α-gallium phosphate [P3_121] | r2SCAN (remark: signs depend on the cell's orientation) | d11 4.9 pC/N | d14 1.8 pC/N [experiment: piezoelectric coefficient d14 = 1.9 pC/N (α, single crystal, 298 K)]
NbRhSn [F-43m] | r2SCAN | maximum thickness-shear-mode (TSM) coupling coefficient k² 3.6 % | maximum effective transverse piezoelectric coefficient e_31,f 1.02 C/m² | energy-harvesting figure of merit FOM_max 3.7 GPa
silica [P6_222], electron carriers | r²SCAN + SOC | thermopower at room temperature for a doping level of 1e+18 cm⁻³ -411 uV/K | thermopower at room temperature for a doping level of 1e+19 cm⁻³ -220 uV/K | thermopower at room temperature for a doping level of 1e+20 cm⁻³ -72 uV/K
arsenic(V) oxide [P2_12_12_1], p-type transport | r²SCAN + SOC (remark: The holes are so heavy that they may hop rather than move in bands, which the calculation assumes) | (S²σ/τ)_max at room temperature 9.3 ×10¹⁰ W/(m K² s) | (S²σ/τ)_max at T = 600 K 14 ×10¹⁰ W/(m K² s) | (S²σ/τ)_max at T = 900 K 15 ×10¹⁰ W/(m K² s)